Computed values

## Ir(C2H4)2Cp/O$_{2}$/H$_{2}$ thermal ALD process for Ir on Ir(211), doses: 10 Pa for 2 s then 100 Pa for 10 s then 100 Pa for 10 s, with 5 s purges
a mean-field microkinetic model on optB88-vdW//rev-vdW-DF2 (worse than guessing on published processes) results
remark: this model missed its lab check; every site acts as a step edge in the model; the precursor already loosens a ligand as it lands; the model has no sink for the precursor's carbon, so any that stays limits growth; self-limited growth
net growth per cycle (GPC) of Ir at 200 °C: 7.3 atoms/nm²
net growth per cycle (GPC) of Ir at 300 °C: 12 atoms/nm²